RuPdGaAl in Pmmm by r²SCAN => resistivity–mean free path product along the worst axis 17.3 ×10⁻¹⁶ Ω m²